Calculated properties

## Sc5SnSe4 (I4/m)
DFT (r2SCAN) results
Sc–Se nearest-neighbor distance: 2.74 Å
Sc–Sn nearest-neighbor distance: 2.78 Å

## orthorhombic Mg-Rh-In compound MgRh6In5 (Cmmm, No. 65)
DFT (r2SCAN) results
g(EF): 0.20 per eV per atom

## monoclinic Pa2SCl8 (C2/m, No. 12)
r2SCAN+rVV10 results
E_f: -2.05 eV/atom

## orthorhombic ordered BaTe0.25S0.75 (Cmmm, No. 65)
r2SCAN+rVV10 results
computed E_gap: 2.07 eV